Calculated properties

We ran DFT (PBEsol) on CdZnS2 (P3m1) and found that its mean electron mass is 0.14 m_e.
We ran DFT (PBEsol) on fluorite titanium dioxide (Fm-3m) and found that its density is 4.849 g/cm³, its mean distance to the nearest neighbour is 2.071 Å, its lattice constant a is 4.782 Å and its mean distance from the Ti site to its 8 nearest neighbours is 2.071 Å. Measurements on TiO2 (tetragonal) find a density of 4.24 g/cm³ (X-ray).